First-principles data

* amorphous indium gallium oxide with an atomic In:Ga ratio of 2:1, O atom (bonded to 3 In and 1 Ga; 2.57 Å from the defect) at an O vacancy holding two H (charge 0; as two H on metals; the missing O was bonded to 4 In; nearest metals In at 2.1 Å, In at 2.2 Å, In at 2.6 Å, In at 2.6 Å and In at 3.5 Å): LAK on r2SCAN geometries (remark: such values missed their lab check; a learned potential made the glass) oxygen-17 quadrupolar coupling C_Q 2.17 MHz
* amorphous In-Ga-Zn-O (In:Ga:Zn = 1:3:6), O atom (bonded to 1 Ga and 3 Zn; 3.56 Å from the defect) at interstitial H (charge +1; as a hydroxyl; nearest metals Ga at 2.4 Å, Zn at 2.4 Å, Ga at 2.6 Å, In at 2.9 Å and Ga at 3.1 Å): LAK on r2SCAN geometries (remark: such values missed their lab check; a learned potential made the glass) oxygen-17 quadrupolar coupling C_Q -2.09 MHz
* amorphous InGaZnO4, O atom (bonded to 1 In and 3 Ga; to 3 Ga without the defect; 3.47 Å from the defect) at an O vacancy (charge +2; the missing O was bonded to 1 Ga and 2 Zn; nearest metals Zn at 2.6 Å, Zn at 2.8 Å, Zn at 2.9 Å, Ga at 2.9 Å and Ga at 3.5 Å): HSE06 on r2SCAN geometries (remark: such values missed their lab check; a learned potential made the glass) oxygen-17 quadrupolar coupling C_Q 2.34 MHz
* amorphous In-Ga-Zn-O (In:Ga:Zn = 3:1:1), O atom (bonded to 4 In at 2.06 to 2.51 Å), melt-quench model no. 3, without defects: r2SCAN (remark: such values missed their lab check; a learned potential made the glass) oxygen-17 quadrupolar coupling C_Q 2.70 MHz, quadrupolar asymmetry 0.32
* amorphous In-Ga-Zn oxide (In:Ga:Zn = 2:1:1), O atom (bonded to 2 In and 1 Zn; to 2 In and 1 Ga without the defect; 2.14 Å from the defect) at an O vacancy (charge +2; the missing O was bonded to 2 In and 2 Zn; nearest metals Zn at 1.8 Å, Zn at 2.1 Å, In at 2.3 Å, In at 2.7 Å and Ga at 3.3 Å): HSE06 on r2SCAN geometries (remark: such values missed their lab check; a learned potential made the glass; includes a lasting rearrangement of the glass) oxygen-17 quadrupolar coupling C_Q 6.22 MHz
* glassy In2O3, O atom (bonded to 3 In; 3.18 Å from the defect) at interstitial H (charge -1; as H on metal; nearest metals In at 1.7 Å, In at 2.0 Å, In at 3.0 Å, In at 3.1 Å and In at 3.1 Å): r2SCAN (remark: such values missed their lab check; a learned potential made the glass; usually not the lowest form at this charge; includes a lasting rearrangement of the glass) oxygen-17 quadrupolar coupling C_Q 5.93 MHz, quadrupolar asymmetry 0.83
* amorphous In-Ga-Zn-O (In:Ga:Zn = 5:1:3), O atom (bonded to 2 In and 2 Zn at 1.96 to 2.18 Å), melt-quench model no. 2, without defects: LAK on r2SCAN geometries (remark: such values missed their lab check; a learned potential made the glass; the sign means little, as η is near 1) oxygen-17 quadrupolar coupling C_Q 1.73 MHz
* amorphous In-Ga-Zn-O (In:Ga:Zn = 1:2:1), O atom (bonded to 3 Ga and 1 Zn at 1.91 to 2.15 Å), melt-quench model no. 4, without defects: HSE06 on r2SCAN geometries (remark: such values missed their lab check; a learned potential made the glass) oxygen-17 quadrupolar coupling C_Q -3.33 MHz
* amorphous In-Ga-Zn oxide (In:Ga:Zn = 10:1:1), O atom (bonded to 3 In and 1 Zn; 2.82 Å from the defect) at an O vacancy (charge 0; the missing O was bonded to 2 In and 1 Zn; nearest metals In at 1.7 Å, In at 1.9 Å, Zn at 2.1 Å, In at 3.4 Å and In at 3.5 Å): LAK on r2SCAN geometries (remark: such values missed their lab check; a learned potential made the glass; it may ionize in a larger cell) oxygen-17 quadrupolar coupling C_Q 1.62 MHz
* glassy Ga2O3, O atom (bonded to 3 Ga; 3.22 Å from the defect) at interstitial H (charge -1; as a hydroxyl; nearest metals Ga at 2.5 Å, Ga at 2.6 Å, Ga at 2.6 Å, Ga at 2.7 Å and Ga at 3.0 Å): r2SCAN (remark: such values missed their lab check; a learned potential made the glass; metals trap two of the electrons, and in HSE06 such forms are almost never as stable as charge +1) oxygen-17 quadrupolar coupling C_Q 5.72 MHz, quadrupolar asymmetry 0.28
* amorphous In-Ga-Zn-O (In:Ga:Zn = 1:1:2), O atom (bonded to 1 In, 1 Ga and 2 Zn; 2.98 Å from the defect) at interstitial H (charge -1; as H on metal; nearest metals Ga at 1.6 Å, Zn at 2.1 Å, Zn at 3.0 Å, In at 3.2 Å and Zn at 3.3 Å): LAK on r2SCAN geometries (remark: such values missed their lab check; a learned potential made the glass; usually not the lowest form at this charge; includes a lasting rearrangement of the glass) oxygen-17 quadrupolar coupling C_Q 2.27 MHz
* amorphous gallium zinc oxide with an atomic Ga:Zn ratio of 1:1, O atom (bonded to 3 Ga; 2.84 Å from the defect) at interstitial H (charge -1; as H on metal; nearest metals Ga at 1.6 Å, Zn at 2.4 Å, Ga at 3.0 Å, Ga at 3.2 Å and Zn at 3.3 Å): LAK on r2SCAN geometries (remark: such values missed their lab check; a learned potential made the glass; usually not the lowest form at this charge) oxygen-17 quadrupolar coupling C_Q -1.98 MHz
* amorphous In-Ga-Zn-O (In:Ga:Zn = 2:1:3), O atom (bonded to 1 In and 3 Zn at 1.92 to 2.18 Å), melt-quench model no. 2, without defects: r2SCAN (remark: such values missed their lab check; a learned potential made the glass; the sign means little, as η is near 1) oxygen-17 quadrupolar coupling C_Q 3.03 MHz, quadrupolar asymmetry 0.98
* amorphous indium gallium oxide with an atomic In:Ga ratio of 1:5, O atom (bonded to 1 In and 2 Ga at 1.84 to 2.11 Å), melt-quench model no. 1, without defects: HSE06 on r2SCAN geometries (remark: such values missed their lab check; a learned potential made the glass) oxygen-17 quadrupolar coupling C_Q 5.84 MHz
* amorphous In-Ga-Zn-O (In:Ga:Zn = 1:3:2), O atom (bonded to 3 Ga; 2.70 Å from the defect) at an O vacancy holding one H (charge +1; as H on metal; the missing O was bonded to 3 Ga; nearest metals Ga at 1.7 Å, Ga at 2.0 Å, Ga at 2.2 Å, Ga at 3.5 Å and Ga at 3.5 Å): LAK on r2SCAN geometries (remark: such values missed their lab check; a learned potential made the glass; the sign means little, as η is near 1) oxygen-17 quadrupolar coupling C_Q 3.50 MHz
* amorphous In-Ga-Zn-O (In:Ga:Zn = 1:1:4), O atom (bonded to 1 In and 3 Zn; 3.12 Å from the defect) at an O vacancy (charge 0; the missing O was bonded to 4 Zn; nearest metals Zn at 1.7 Å, Zn at 1.8 Å, Zn at 2.0 Å, Zn at 2.1 Å and Zn at 2.8 Å): LAK on r2SCAN geometries (remark: such values missed their lab check; a learned potential made the glass) oxygen-17 quadrupolar coupling C_Q -2.76 MHz
* amorphous In-Ga-Zn-O (In:Ga:Zn = 2:2:1), O atom (bonded to 2 Ga and 1 Zn at 1.80 to 1.96 Å), melt-quench model no. 8, without defects: LAK on r2SCAN geometries (remark: such values missed their lab check; a learned potential made the glass) oxygen-17 quadrupolar coupling C_Q 5.15 MHz